Calculated properties

HgNiCl$_{4}$ (mercury nickel chloride), freestanding sheet
functional: PBE+U
maximum spin magnetic moment on a single atom: 1.684 Bohr magnetons

BaSrF2Cl2 (space group R-3m)
functional: DFT-PBE
cell volume per atom: 26.6 A^3/atom

Ti2PdCoSi4 (space group Pm)
functional: MACE-MPA-0 (machine-learned potential)
remark: without LO-TO splitting
maximum zone-center phonon frequency (no LO-TO splitting): 338 cm^-1

PrFe$_{3}$Ni intermetallic (space group Pnma)
functional: DFT-PBE
E$_{f}$: 0.15 eV/atom